| Crystal | Space group | System | Functional | Remark | Result |
|---|---|---|---|---|---|
| SnPtS3Se | Cm | +3% axial strain along [001] at fixed cross-section | rVV10 | - | total energy per atom referenced to zero strain 8.228 meV per atom; stress along the uniaxial loading direction (positive for tension) 3.792 GPa |
| As2Te5 | C2/m | - | HSEsol+SOC | - | calculated band gap 0.0 eV |
| Pd4Zn2GaSn | P4/mmm | - | GAM | - | N(E) within ~0.2 eV of EF 0.373 states/eV per atom |
| HfZrMoNi | P4mm | - | hybrid DFT (HSE06) | without LO-TO splitting | highest-frequency Γ mode without LO–TO splitting 223 cm-1 |